CuHf4Zn3 in #123 / BEEF-vdW / density of states within about 0.2 eV of the Fermi energy: 0.787 states/eV per atom
Al2CuNi3 in #65, neutral vacant nickel site (VNi) (next to 4 Al, 4 Cu and 4 Ni), 36-atom cell, μi = μi(pure element) / DFT-HSE06 (remark: doubtful: it includes the strain energy of another functional's geometry) / defect formation energy: 1.29 eV
Nb4B2SnGe in P-6m2, (11-20) surface, 8.2 Å film / DFT-r2SCAN / density of states within about 0.2 eV of the Fermi energy: 0.436 states/eV per atom
WMoSSe3 in Pmm2 / evGW0@r2SCAN / calculated largest energy gap near the Fermi level: 1.335 eV / calculated E_gap (HOMO-LUMO): 1.335 eV
Al3Pt2 in #164, indium-on-aluminum substitution (InAl) (6-fold site), 1 in every 27 substituted / DFT (LDA) / density of states within about 0.4 eV of the Fermi energy: 0.197 states/eV per atom
Ra2Si (110) in #225, film thickness 11.4 Å / HSE12s / conduction band minimum below the vacuum level: 2.37 eV
GaInN3Sc in #9, neutral vacant scandium site (VSc), 36 atoms per supercell / OFR2 / M_tot per cell: 3 Bohr magnetons / largest on-site spin moment: 0.573 Bohr magnetons
Ca2Cu3ZnGe4 in P-4m2, neutral Ca-on-Cu antisite (4-fold site), 30-atom cell, from the pure elements / DFT (LDA) (remark: doubtful: it includes the strain energy of another functional's geometry) / defect formation energy: 0.13 eV